1. 2H-AlN, antimony on the nitrogen site, charge -1, spin 1/2, about Cs symmetry, nucleus: Al with 4 N at 1.90 to 1.94 Å, 3.24 Å from the atom with the most spin: HSE06 (remark: the isotropic part lacks core polarization) principal ²⁷Al hyperfine value (smallest in size) 39.0 MHz, principal ²⁷Al hyperfine value (middle in size) 39.0 MHz, principal ²⁷Al hyperfine value (largest in size) 42.4 MHz
2. alpha-Al2O3 (R-3c), niobium on the aluminum site, charge +1, spin 1/2, about C1 symmetry, nucleus: Al with 6 O at 1.85 to 1.98 Å, 3.59 Å from the atom with the most spin: HSE06 (remark: the isotropic part lacks core polarization) principal ²⁷Al hyperfine value (smallest in size) 11.3 MHz, principal ²⁷Al hyperfine value (middle in size) 11.4 MHz, principal ²⁷Al hyperfine value (largest in size) 14.4 MHz